First-principles data

Crystal, Symmetry, Theory, Remark, "Energy of mixing ΔE_mix (reference states: SiS and GeS, both in space group Cmc21) [meV/atom]"
ordered Si₀.₇₅Ge₀.₂₅S, Cm, HISS, doubtful: it includes the strain energy of another functional's geometry, 0.392
ordered Si₀.₂₅Ge₀.₇₅S, Cm, HSE06+D3(BJ), -, 0.524